Calculated properties

* near-interface V_C for SiO2 on polar-face 4H-SiC (model 3), 6.4 Å into the 4H-SiC from interface 1, the Si face, (0001), of 4H-SiC against SiO2, at a site bonded to 4 Si: TASK (remark: one site in one model; the same calculation in HSE06 missed its lab check) transition level above valence band of 4H-SiC (+2/+1) 1.28 eV, transition level above valence band of 4H-SiC (+1/0) 1.33 eV, transition level above valence band of 4H-SiC (0/-1) 2.53 eV, transition level above valence band of 4H-SiC (-1/-2) 2.37 eV
* adsorbate-free wurtzite-type ZnO(10-10), F atom (in F5Mo; bonded to Mo; F-Mo 1.83 Å) of reacted MoF6 (split into F5MoO (with O from the slab, on Zn) and F (on Zn)), coverage 0.75 per nm²: r²SCAN on r²SCAN+rVV10 geometries (remark: other products may be lower; less sure, as electrons probably drifted into a level that the hole pulls down) Bader charge of F (with the core hole, counting its charge) 0.07 e, adsorbate's gain of Bader electrons with the core hole (which overstates the charge transfer) 0.28